Y<sub>3</sub>GeTe<sub>2</sub> in P-3m1 by PBEsol → formation energy -1.3 eV/atom
Fe<sub>3</sub>Si<sub>4</sub> in I4/mmm by PET-OMat-S (machine-learned potential) → lowest optical phonon at the zone centre (negative if imaginary) 88.82 cm⁻¹
AgNCO in P2<sub>1</sub>/m, uniaxial [100] strain of -1.5% by PET-MAD-S 1.6+D3(BJ) (machine-learned potential) → lowest optical phonon at the zone centre (negative if imaginary) 36.77 cm⁻¹
Li4SnSiS6 in Cm by r2SCAN (remark: without LO-TO splitting) → highest zone-center phonon frequency 581 cm-1
SrBO<sub>3</sub> in P1 by r2SCAN → lowest optical phonon at the zone centre (negative if imaginary) 67.84 cm⁻¹, mean electronic relative permittivity 2.686, long-wavelength refractive index (mean over directions) 1.639
CaLaS<sub>2</sub>F in P4/nmm by HSE06 → calculated band gap 0.9 eV
CsPb<sub>2</sub>F<sub>5</sub> in I4/mmm, uniaxial [100] strain of -1.6% by HSE06 → calculated smallest direct gap 4.820 eV
BaInAlGe<sub>2</sub> in P3m1 by r2SCAN-L → formation energy -0.4 eV/atom
Lu<sub>3</sub>ScHf<sub>2</sub>C<sub>4</sub> in C2 by PET-MAD-S 1.6 (machine-learned potential) → bulk modulus 114 GPa
Sr<sub>2</sub>ZnMoO<sub>6</sub> in I4/m by HSE06 → formation energy -2.4 eV/atom
Sc<sub>2</sub>Pd<sub>2</sub>PBiO<sub>2</sub> in P4mm by PBEsol → bulk modulus 76 GPa
B2 NiMn in Pm-3m, uniaxial [110] strain of -0.8% by PET-OMat-S (machine-learned potential) → energy relative to the unstrained cell 0.295 meV/atom, uniaxial stress, positive in tension -0.887 GPa
HfNbSn in I4mm by OFR2 → formation energy -0.3 eV/atom
TiAu<sub>2</sub>Zn in P4/mmm by HSE06 → calculated band gap 0.0 eV
BaO<sub>2</sub> in Cmcm, uniaxial [010] strain of -2.4% by SevenNet-l3i5 (machine-learned potential) → energy relative to the unstrained cell 0.311 meV/atom, uniaxial stress, positive in tension -0.182 GPa
ordered Sn<sub>0.125</sub>Ge<sub>0.125</sub>Si<sub>0.75</sub> in P3m1 by AM05 (remark: doubtful: it includes the strain energy of another functional's geometry) → formation energy 0.1 eV/atom
Ru<sub>2</sub>ZnAl<sub>3</sub> in Cmmm by PET-OMAD-S (machine-learned potential) → lowest optical phonon at the zone centre (negative if imaginary) 97.61 cm⁻¹
Li<sub>3</sub>RhO<sub>4</sub> in Cmmm, under biaxial strain of +1% in the (010) plane by r2SCAN → highest zone-centre vibration of the computed cell 682.7 cm⁻¹, largest spin moment on one atom 0.933 μB, energy relative to the unstrained cell 0.967 meV/atom, mean in-plane stress, positive in tension 1.728 GPa
KBa<sub>2</sub>InBr<sub>6</sub> in R3 by rMS-RPBEl → volume 47 Å³/atom
InGa<sub>2</sub>P<sub>3</sub> in P3m1 by LDA → calculated band gap 1.0 eV
Au<sub>2</sub>SiS<sub>3</sub> in Cc by PET-MAD-S 1.6 (machine-learned potential) → volume 22 Å³/atom
SbTe in I4/mmm by rVV10 → formation energy 0.0 eV/atom
AlB<sub>2</sub> in P6/mmm, uniaxial [0001] strain of +1% by HISS → volume 8 Å³/atom
NiSnSb in F-43m by PET-OMat-S (machine-learned potential) → formation energy -0.1 eV/atom